SevenNet-0 (machine-learned potential) predicts that Ni10SnGe in C2/m, No. 12 has a ΔHf of -0.13 eV/atom.